Computed values

## chalcopyrite copper iron sulfide(101) slab, Cu termination above S and Cu, from the bulk band edges
r2SCAN meta-GGA results
conduction band minimum below the vacuum level: 5.3 eV

## TiNiP (space group Pnma), (001) surface, ending in Ni over P
r2SCAN meta-GGA results
vacuum work function: 4.5 eV

## potassium metavanadate (KVO₃) (space group Pbcm, #57), (120) facet, O termination above O and O
r2SCAN meta-GGA results
vertical relaxation of surface oxygen (negative towards the centre of the slab): -0.16 Å

## YBiO₄(001) slab (space group P2/c, #13), O termination above O and YBi
r2SCAN meta-GGA results
surface formation energy: 1.5 J m-2